crystal; symmetry; method; remark; E_f [eV per atom]; experiment
ordered HgHf0.5Zr0.5Si; P-3m1, No. 164; DFT (PBEsol); -; -0.37; -
ZrHf2CN2; Imm2, No. 44; PET-OMat-S (machine-learned potential); -; -1.58; -
ordered In0.6Ga0.2Al0.2As; Cm, No. 8; DFT (PBE); -; -0.30; -
RuPdPt2Ge2Si2; Pm, No. 6; AM05; doubtful: it includes the strain energy of another functional's geometry; -0.57; -
InGaSb2; P3m1; MACE-MPA-0 (machine-learned potential); -; -0.12; -
RuAg3Co2; P2/m, No. 10; DFT-LDA; -; 0.49; -
V8MgLi3O16; Cm, No. 8; PBE+U; -; -2.55; -
ordered Sc0.6Ga0.4N; I4/mmm, No. 139; r2SCAN meta-GGA; doubtful: it includes the strain energy of another functional's geometry; -1.39; -
Al2PdCd; Fm-3m, No. 225; DFT (PBEsol); -; -0.18; -
MnCs2S2; Ibam, No. 72; revPBE; -; -1.19; -
In2O3; Pnma, No. 62; SevenNet-0 (machine-learned potential); -; -1.42; In2O3 (Ia-3): formation enthalpy = -923 kJ/mol
SnCs2PCl; P-6m2, No. 187; r2SCAN meta-GGA; -; -0.86; -